Simulation summary

1. LuBiO$_4$ (C2/c), electron transport: HSE06 + SOC Seebeck coefficient α for a doping density of 1e+18/cm³ at 300 K -355 μV/K, Seebeck coefficient α for a doping density of 1e+19/cm³ at 300 K -170 μV/K, Seebeck coefficient α for a doping density of 1e+20/cm³ at 300 K -48 μV/K
2. SrAlO(BO$_3$) (Pccn), electron transport: r2SCAN + SOC highest power factor normalised by the relaxation time at 300 K 3.0 ×10¹⁰ W/(m K² s), highest power factor normalised by the relaxation time at 600 K 8.4 ×10¹⁰ W/(m K² s), highest power factor normalised by the relaxation time at 900 K 15 ×10¹⁰ W/(m K² s)
3. TlAgS (Pnma), electron transport: r2SCAN + SOC (remark: The undoped crystal's own electrons and holes change the coefficient by 10 μV/K or more up to 10¹⁸ per cm³ at 600 K and up to 10¹⁹ at 900 K, and the second set's often at heavier doping and lower temperature too. Those values hang on the gap, and on giving electrons and holes the same relaxation time. r2SCAN usually makes a gap too narrow. HSE06 gives these bands a gap of 0.98 eV) Seebeck coefficient α for a doping density of 1e+18/cm³ at 900 K -158 μV/K, Seebeck coefficient α for a doping density of 1e+19/cm³ at 900 K -309 μV/K, Seebeck coefficient α for a doping density of 1e+20/cm³ at 900 K -166 μV/K, Seebeck coefficient α for a doping density of 1e+21/cm³ at 900 K -97 μV/K
4. ordered Hf$_{0.5}$Ti$_{0.5}$S$_3$ (Pm): r2SCAN and r2SCAN+rVV10 total (electronic + ionic) dielectric constant 11.7
5. Mg$_3$PdO$_2$(BO$_3$)$_2$ (C2/m): r2SCAN energy above the hull (EAH) 0.0 meV atom⁻¹, cohesive energy of the solid 5.58 eV atom⁻¹, ρ$_{calc}$ 4.04 g cm⁻³
6. 4H-PbI$_2$ (P6$_3$mc): r2SCAN and r2SCAN+rVV10 largest electro-optic tensor element r$_{ij}$ 0.73 pm/V, max. electro-optic FOM (n³r) 8.85 pm/V, largest n³r divided by the dielectric constant along the field 0.96 pm/V
7. CuAlSnSe$_4$ (I-4): r2SCAN+rVV10 (remark: without LO-TO splitting) highest-frequency Γ mode without LO–TO splitting 355 cm⁻¹
8. ordered W$_{0.5}$Mo$_{0.5}$Te$_{0.5}$Se$_{0.5}$S (P3m1), at T = 600 K: r2SCAN+rVV10 median MFP of heat-carrying phonons 82 nm, median heat-carrier speed 2.7 km/s, κ-weighted median phonon relaxation time 19 ps
9. BiAlTeO$_6$ (P-31c), at T = 300 K: r2SCAN 50% quantile of the κ$_L$-weighted phonon frequency distribution 65 cm⁻¹, 90% quantile of the κ$_L$-weighted phonon frequency distribution 301 cm⁻¹
10. Li$_2$SrGeS$_4$ (I-42m): HSE06 high-frequency dielectric constant 4.44, index of refraction (n) 2.11, birefringence 0.009, reflectivity below the band gap 0.127, electronic polarizability volume 21.5 Å³ per formula unit
11. BaPd(PO$_4$)$_2$ (C2/m), electron transport: HSE06 + SOC highest power factor normalised by the relaxation time at 300 K 19 ×10¹⁰ W/(m K² s), highest power factor normalised by the relaxation time at 600 K 32 ×10¹⁰ W/(m K² s), highest power factor normalised by the relaxation time at 900 K 38 ×10¹⁰ W/(m K² s)
12. RhSbS$_4$ (C2/m): r2SCAN+rVV10 S a-axis RMS displacement at 298 K 0.089 angstrom, √⟨u_b²⟩ of S at 298 K 0.079 angstrom, u$_{rms}$ of S along c at 298 K 0.081 angstrom
13. Na$_4$MgGe$_2$Se$_6$ (C2), at T = 300 K: r2SCAN a-axis phonon thermal conductivity κ$_{ph}$ 1.2 W/(m K), κ$_L$ along b 0.95 W/(m K), lattice thermal conductivity κ$_l$ in the c direction 0.81 W/(m K)
14. monticellite (CaMgSiO$_4$) (Pnma): r2SCAN peak center of the strongest Raman line 818 cm⁻¹, percent area of the most intense Raman band 32, Raman efficiency of the strongest peak 24 ×10⁻⁹ per cm per sr, Raman efficiency (total) 74 ×10⁻⁹ per cm per sr, mean optical dielectric constant 2.75
15. HgC$_4$N$_2$H$_4$Br$_2$ (C2/m): r2SCAN+rVV10 and r2SCAN wavenumber of the most intense infrared band 1436 cm⁻¹, intensity of the strongest IR band 315 km/mol, total infrared absorption intensity 1125 km/mol, highest polar longitudinal optical phonon frequency 3178 cm⁻¹
16. chalcopyrite In$_{0.5}$Al$_{0.5}$As (I-42d): r2SCAN Frohlich parameter (hole) 0.30, Fröhlich coupling constant α$_e$ 0.13